First-principles data

compound & symmetry & system & method & remark & result \\
\hline
β-Si3N4(0001) with 6.0 NH2 and 6.0 NH per nm² & - & N atom (in a molecule with no bond to the surface; bonded to C and Ta) of intact adsorbed Ta(NtBu)(NEt2)3, coverage 0.67 per nm² & HSE06 ΔSCF on r2SCAN+rVV10 geometries & its lab check passed, but had no case like this & core-level N 1s binding energy (from the vacuum level of the adsorbate-free surface, calibrated to one measured line) 400.92 eV; core-level N 1s binding-energy shift (relative to the substrate's own line) 0.49 eV \\
4H-SiC & P63mc & Mg on Si's site next to interstitial F, on the quasi-cubic site of Si, net spin 2 μB at charge +1 and 1 μB at charge 0 & r2SCAN & the spin is unsure; such values missed their lab check & relaxation energy (charge +1, from the geometry of charge 0) 0.27 eV; Huang Rhys factor (charge +1, from the geometry of charge 0) 8.6; effective phonon energy (charge +1, along the +1/0 configuration coordinate) 23 meV; relaxation energy (charge 0, from the geometry of charge +1) 0.30 eV; Huang Rhys factor (charge 0, from the geometry of charge +1) 7.9; effective phonon energy (charge 0, along the +1/0 configuration coordinate) 29 meV \\
interstitial Zr inside the layer in free-standing monolayer ZrNCl (β) & - & - & HSE06 & a charge is only barely stable; such values missed their lab check & transition level above valence band (+2/+1) 1.84 eV; transition level below conduction band (+2/+1) 1.05 eV; transition level relative to the vacuum level (+2/+1) -5.59 eV \\
Zr solute at the (20-21)[1-210] symmetrical tilt grain boundary in hcp Ru & - & one solute atom per 0.72 nm² & r2SCAN & not checked against measurements; the host has moments that may be an artifact & free-surface segregation energy from a substitutional site in bulk Ru (negative if bound) (solute at its most stable site on either fracture surface) -1.69 eV \\
reaction Ru(acac)2(CO)2* → Ru(acac)(CO)2* + acac* on Al-terminated RuAl(100) precovered with 11.2 H per nm² & - & 1.61 nm² cell, acac: acetylacetonate & RPBE//rev-vdW-DF2 & any barrier to entering the layer is left out; the saddle is mainly another motion than the bond's breaking & energy of the transition state relative to the gas-phase reactant -1.77 eV \\
Zr-O bond-breaking reaction in wet etching of Zr silicate by aqueous H3PO4 (cluster model Zr(OH)3-OSi(OH)3) & - & 3 further explicit waters, etchant at 1 mol/L, a path on which the metal first binds the new group & PBE0-D3(BJ)/SMD//B3LYP-D4 & this method missed its lab check; the metal has fewer neighbors than in many solids, so may react far more easily than its film; the metal may hold too few waters; ωB97M-V's barriers on metals are below measured ones; forms with a further bridge, which can be much lower, were left out & Gibbs energy barrier at 25 °C (largest rise from the reactants or any minimum reached first) 55.0 kJ/mol; log10 of the Eyring rate per bond in s⁻¹ (25 °C, 1 mol/L of etchant) 3.2 \\
reaction Ir(hfac)(CO)2* + O* → Ir(hfac)(CO)* + CO2* on Ir(211) & - & hfac: hexafluoroacetylacetonate & rev-vdW-DF2 & this method missed its lab check; only an estimate, as no saddle converged & activation barrier from the separately adsorbed reactants 1.86 eV \\
zinc-blende aluminum arsenide & - & Be–Si defect pair (BeAl–SiAl), charge 0, atom: Be with 4 As at 2.29 to 2.35 Å, part of the defect & r2SCAN ΔSCF & such values missed their lab check, which had only other elements; one k-point can split like atoms by about 0.3 eV; less sure, as charge may have moved towards the hole & core-level Be 1s binding-energy shift (relative to Be on Al's site at charge -1) 0.37 eV \\
interstitial F in a non-crystalline In-Ga-Zn mixed oxide (In:Ga:Zn = 2:1:3 by moles of metal) & - & - & r2SCAN & a learned potential made the glass; not checked against measurements; a lower hop is often missed; one hop doesn't show how mobile it is & standard deviation over sites of the lowest single-hop barrier (charge -1, F moves to another place) 0.28 eV \\
product complex of the gas-phase reaction Mo(N(CH3)2)4 + C6H5OH → Mo(OC6H5)(N(CH3)2)3 + HN(CH3)2 & - & singlet; second reactant: a molecular model of a phenolic hydroxyl; surface modeled: an oxidised carbon mask, or a resist & r2SCAN-D4//ωB97X-D3(BJ) & not checked against measurements & enthalpy at 298 K relative to the separated reactants -66.9 kJ/mol \\
bare (110) facet of InP & - & etch step (*P)2(*PBr)InBr → the surface without it + InBr(g) (InBr leaving; once the site has reacted with 1 Br2), 1.47 nm² cell & r2SCAN+rVV10 & - & zero-point correction to the activation barrier -0.05 eV; zero-point correction to the reaction energy (to the separated products) -0.05 eV \\
HfO2(001) (monoclinic, fluorinated, bridging F: 7.6 nm⁻²) & - & O atom (bonded to Ru, and to Hf of the surface) of intact adsorbed RuO4, coverage 0.95 per nm² & PBEsol ΔSCF on r2SCAN+rVV10 geometries & its lab check passed, but had no case like this; one of several forms of this termination; the surface is metastable, as it has a lower form; less sure, as electrons probably drifted into a level that the hole pulls down & core-level O 1s binding energy (from the vacuum level of the adsorbate-free surface, calibrated to one measured line) 538.31 eV; core-level O 1s binding-energy shift (relative to the substrate's own line) 1.80 eV \\
a-GaZnO (Ga:Zn = 1:1) & - & Zn atom (bonded to 4 O; 2.49 Å from the defect) (the lower in coupling of 2 such) at interstitial H (charge +1; as a hydroxyl; nearest metals Zn at 2.4 Å, Zn at 2.5 Å, Zn at 2.5 Å, Ga at 3.0 Å and Zn at 3.0 Å) & HSE06 on r2SCAN geometries & such values missed their lab check; a learned potential made the glass & quadrupole coupling C_Q of ⁶⁷Zn -19.1 MHz \\
2H-aluminum nitride & - & Ge–Sc defect pair (GeAl–ScAl), charge 0, spin 1/2, about C1 symmetry, nucleus: Al with 4 N at 1.88 to 1.89 Å, 3.17 Å from the atom with the most spin & r2SCAN on HSE06 geometries & this charge is never the stable one; the isotropic part lacks core polarization & isotropic ²⁷Al hyperfine coupling a 32.8 MHz; axial ²⁷Al hyperfine coupling b (A∥ = a + 2b) 2.10 MHz \\
unsupported 6-cation-layer HfO2 (111) slab cleaved from the monoclinic P21/c phase & - & bare, doped with 1 Si for Hf per 49 Å² cell, dopants in the outermost cation layer & LDA on r2SCAN+rVV10 geometries & the same calculation in r2SCAN+rVV10 missed its lab check & segregation energy from the film's middle (negative if favorable) -1.616 eV per Si \\
aluminum antimonide (AlSb) & F-43m & substitutional Au on the Al site (AuAl) & HSE06 & - & distance from the Au atom to its nearest neighbour, Sb (charge 0) 2.65 Å; displacement of the Au atom from the lattice site (charge 0) 0.14 Å \\
Si(100)-(2×1), with one Cl on each dimer atom & - & surface Si atom (bonded to 3 Si, and to I of the adsorbate; 1.9 Å below the adsorbate-free surface's top heavy atom) beside reacted TiI4 (split into ClI3Ti (with Cl from the slab, with no bond to the surface) and I (on Si)), coverage 0.85 per nm² & r2SCAN on r2SCAN+rVV10 geometries & other products may be lower & Bader charge of Si (ground state) 0.52 e; Bader charge of Si (with the core hole, counting its charge) -0.94 e \\
F-terminated α-Al2O3(0001) (15.3 F/nm²) & - & reaction Al(CF3COO)* + F* + CF3COOH(g) → Al(CF3COO)2* + HF(g) at a top Al atom (originally bonded to 3 O and 3 F), 1.37 nm² cell & RPBE//r2SCAN+rVV10 & not checked against measurements; a state may be metastable & reaction energy of the ligand's uptake 1.79 eV \\
Ti(0001) (clean surface) & - & ordered monolayer of the amine C8H19N (R-NH2 → RNH2*, R = octyl), 3.85 molecules per nm², 2 per cell & r2SCAN+rVV10 on rev-vdW-DF2 geometries & not checked against measurements; r2SCAN+rVV10's magnetism here may be an artefact & work function of the uncoated surface 4.62 eV \\
rhodium aluminide (RhAl) & Pm-3m & in tension along [111], other stresses relaxed & r2SCAN & - & volume change (at 15% tensile strain) 6.8 % \\
amorphous Ga-Zn oxide (Ga:Zn = 2:1) & - & Ga atom (neighbours O at 1.89, 1.90, 2.08 and 2.12 Å; H at 1.63 Å; nearest metal Ga at 2.96 Å; 1.63 Å from the defect) at an O vacancy holding one H (charge -1; as H on metal; the missing O was bonded to 2 Ga and 1 Zn; nearest metals Ga at 1.6 Å, Zn at 1.8 Å, Ga at 3.1 Å, Zn at 3.4 Å and Ga at 3.5 Å) & HSE06 on r2SCAN geometries & such values missed their lab check; a learned potential made the glass; metals trap two of the electrons & quadrupole coupling C_Q of ⁷¹Ga -24.1 MHz; field-gradient asymmetry η 0.39 \\
amorphous In-Ga oxide (In:Ga = 2:1) & - & O atom (bonded to 2 In and 2 Ga; 2.65 Å from the defect) at interstitial H (charge -1; as H on metal; nearest metals In at 1.8 Å, Ga at 2.5 Å, Ga at 2.8 Å, Ga at 2.9 Å and Ga at 3.0 Å) & HSE06 on r2SCAN geometries & such values missed their lab check; a learned potential made the glass; usually not the lowest form at this charge; includes a lasting rearrangement of the glass & quadrupole coupling C_Q of ¹⁷O -3.86 MHz \\
rutile germanium dioxide & P42/mnm & substitutional Ni on the Ge site (NiGe), charge -1, spin 1/2, about D2h symmetry, nucleus: Ge with 6 O at 1.87 to 1.94 Å, 3.4 Å from the atom with the most spin, mean of 4 alike & PBEsol on HSE06 geometries & the isotropic part lacks core polarization & isotropic ⁷³Ge hyperfine coupling a -0.84 MHz; axial ⁷³Ge hyperfine coupling b (A∥ = a + 2b) -0.08 MHz \\
first intermediate in the aqueous cleavage of the Si-Si bond of SiF3-SiH2CH3 (a cluster model of carbon-doped silicon) by F⁻ & - & 3 further explicit waters, etchant at 1 mol/L, associative path; at this point: adduct & ωB97M-V/SMD//B3LYP-D4 & - & Si-Si Wiberg bond order (bond to the leaving group) 0.89; intrinsic atomic orbital charge on the central Si 1.67 e; intrinsic atomic orbital charge on the leaving Si 0.51 e \\
OH-terminated α-cristobalite SiO2(101) with 4.9 OH nm⁻² as single silanols & - & reaction O-AlMe2* + MeNH2 → O-AlMe(NHMe)* + CH4 (co-reactant's ligand exchange; following O-H* + AlMe3 → O-AlMe2* + CH4; the grafted Al is bonded to one O and one OH of the surface), 1.63 nm² cell & rev-vdW-DF2//r2SCAN+rVV10 & not checked against measurements & reaction energy (from the separated reactants to the separated products, at the best site found) -1.27 eV; reaction energy (from the separated reactants to the adsorbed products, before desorption) -0.55 eV \\
diamond-cubic germanium & Fd-3m & Ti in an interstitial position (Ti_i), at the measured lattice, charge +2, spin 1, about C3v symmetry, nucleus: Ti with 10 Ge at 2.57 to 2.93 Å, part of the defect and with the most spin & PBEsol on HSE06 geometries & - & net spin on the atom (in its Voronoi cell) 1.218 electrons \\
alpha-bismuth selenide & - & Ti in an interstitial position (Ti_i), in the growth that favours it most, with chemical potentials relative to the elements of -2.47 eV for Ti & r2SCAN+rVV10 with HSE06 band edges & a lower state may be missing; not checked against measurements & formation energy with Fermi level at valence band top (charge +4) -0.81 eV; formation energy with Fermi level at valence band top (charge +3) -0.51 eV; formation energy with Fermi level at valence band top (charge +2) 0.20 eV; formation energy with Fermi level in mid gap 0.70 eV \\
polar orthorhombic HfO2 with Ce substituting for 12.5% of the cations & - & (001) film at +2% biaxial strain, one quasi-random Hf28Ce4O64 cell, lowest unconstrained path found for polarization reversal in 32 formula units & r2SCAN+rVV10 & not checked against measurements; the path passes a structure below both polar states & switching barrier 17.2 meV per formula unit \\
Fe(CO)3⁻ formation by DEA to Fe(CO)3(py) with loss of pyridine in the gas phase & - & py: pyridine & ωB97M-V//ωB97X-D3(BJ) & not checked against measurements; a ground state's spin is unsure & thermochemical threshold energy at 0 K -0.04 eV \\
rutile tin dioxide & - & Nb–vacancy defect pair (NbSn–VSn), charge -2, spin 1/2, about C1 symmetry, nucleus: Sn with 6 O at 2.04 to 2.08 Å, 3.98 Å from the atom with the most spin & PBEsol on HSE06 geometries & the isotropic part lacks core polarization & isotropic ¹¹⁹Sn hyperfine coupling a 32.4 MHz; axial ¹¹⁹Sn hyperfine coupling b (A∥ = a + 2b) -0.35 MHz \\
the reaction TiI4* + SiCl3* → TiI3* + SiCl3I* on Si/Ti-terminated C54-TiSi2(131) (axes a < b < c) & - & - & RPBE//rev-vdW-DF2 & this method puts whole depositions too far uphill; an adsorbate has partly split & reaction energy (each species adsorbed separately) 0.51 eV \\
GeSi3 & P-4m2 & Ti on Ge's site, an ordered alloy & DD-RSH-CAM & - & displacement of the Ti atom from the lattice site (charge 0) 0.07 Å; distance from the Ti atom to its nearest neighbour, Si (charge -1) 2.50 Å; displacement of the Ti atom from the lattice site (charge -1) 0.05 Å \\